DFT results

La6MoO12 (R-3), at 8 GPa by r2SCAN meta-GGA -> relative volume variation -5.275 %
ScInN₂ (I4₁/amd), at p = 7.5 GPa by r2SCAN meta-GGA -> relative volume variation -3.456 %